Calculated properties

Task: estimate the PET-MAD-S 1.6 (machine-learned potential) result for HfTeF2 (space group R3m).
Answer: Voigt–Reuss–Hill shear modulus 39.04 GPa, Young's modulus (Voigt–Reuss–Hill average) 104.2 GPa, C11 197.2 GPa, C12 129.3 GPa, C13 49.40 GPa and C33 141.1 GPa

Q: What does r²SCAN+SOC give for GaAuSr4 (space group P4/mmm, no. 123)?
A: The DOS near EF (about ±0.2 eV) is 0.817 states/eV per atom.

Task: estimate the rVV10 result for CuAgF6 (space group R-3, no. 148) (remark: doubtful: it includes the strain energy of another functional's geometry).
Answer: formation energy per atom -1.29 eV atom⁻¹

Task: estimate the r²SCAN result for BaCuSn (space group Imm2).
Answer: formation energy per atom -0.41 eV atom⁻¹

Q: What does optB88-vdW give for PtCo2Ni (space group P4/mmm, no. 123)?
A: The formation energy per atom is -0.06 eV atom⁻¹.

Q: What does PET-OMat-S (machine-learned potential) give for Al6BP7 (space group R3m) (remark: without LO-TO splitting)?
A: The highest-frequency Γ mode without LO–TO splitting is 703 cm⁻¹.

Task: estimate the PBEsol result for Zn3Mg2SeTe4 (space group R3m, no. 160).
Answer: theoretical bandgap 1.23 eV

Task: estimate the r²SCAN result for MgBe3Te4 (space group P-43m, no. 215).
Answer: average volume per atom 25.3 A^3/atom

Q: What does HSE06 give for Ni2LaGe2 (space group I4/mmm, no. 139) (remark: without LO-TO splitting)?
A: The highest-frequency Γ mode without LO–TO splitting is 233 cm⁻¹.

Task: estimate the r²SCAN+rVV10 result for PbSrTl2Br6 (space group R3, no. 146).
Answer: alloy formation enthalpy from the R3c parent compounds TlPbBr3 and TlSrBr3 4.187 meV/atom

Q: What does vdW-DF3-opt2 give for Hf2Zr2CN3 (space group P4mm)?
A: The average volume per atom is 12.0 A^3/atom.

Task: estimate the r²SCAN result for Mg2Hg2Se3Te (space group R3m) (+2% biaxial strain in the (11-20) plane, other dimensions held).
Answer: strain energy Es 7.388 meV/atom and average in-plane stress (tensile positive) 1.919 GPa